Calculated properties

the monoclinic Hf2Ta4Rh5Ir2Sb7(001) surface in C2 was studied in r2SCAN meta-GGA, where its valence band maximum below the vacuum level equals 4.27 eV.
Within r²SCAN+rVV10, the trigonal magnesium fluoride(0001) surface in P-3m1 is found to have a valence band maximum below the vacuum level of 10.07 eV.
Within r²SCAN+rVV10, the trigonal CsPt2Te3(0001) surface in P-3m1 is found to have a valence band maximum below the vacuum level of 3.35 eV.
the orthorhombic AgCuZnSiS4(100) surface in Pna21 was studied in r2SCAN meta-GGA, where its valence band maximum below the vacuum level equals 5.65 eV.